compound & space group & theory & remark & result \\
\hline
In$_{3}$Al$_{2}$P$_{2}$Sb$_{3}$ & R3m, #160 & LDA & without LO-TO splitting & highest-frequency Γ mode without LO–TO splitting 340 cm-1 \\
HfCu$_{3}$ & Pm$\bar{3}$m, #221 & HSE & - & atomic volume 15.1 A^3/atom \\
Zn$_{4}$InHg$_{3}$Al$_{4}$ & I4mm, #107 & HSE & doubtful & density of states within about 0.4 eV of the Fermi energy 0.278 states/eV per atom \\
Ca2OS & R-3m & HSEsol & - & effective mass of electrons 0.45 m_0 \\